Simulation summary

BaCaTi2O6 in P4/mmm, under biaxial strain of +4.5% in the (001) plane / rigid-ion Morse (force field) / strain-induced change in total energy: 34.13 meV/atom / mean in-plane normal stress in the tension-positive convention: 9.356 GPa
TiNbS4 in Cmmm / GGA-PBEsol / V/N: 19.4 Å^3/atom
SnSi5C6 in R3, ε_[1-100] = -1.5%, uniaxial / GGA-PBE / mean transverse normal strain: 0.231 %
alpha-Mg3Bi2 / GGA-PBEsol (remark: without LO-TO splitting) / highest-frequency Γ mode without LO–TO splitting: 231 cm^-1
MnP-type FeP / r2SCAN+rVV10 / density of states within about 0.4 eV of the Fermi energy: 0.173 states/eV per atom / max. atomic spin moment ms: 1.273 μB [experimental value: ordered moment 0.37 μB (for Fe, 4.2 K, Fe II site)]
MgHf2O5 in Cmcm / LAK / theoretical lowest direct band-gap energy E_dir: 5.426 eV
TiWO5 in Pmc21 / GGA-PBE (remark: doubtful: it includes the strain energy of another functional's geometry) / heat of formation: -2.42 eV/atom
Pb2Si3C4Ge in R3m / rev-vdW-DF2 / V/N: 15.4 Å^3/atom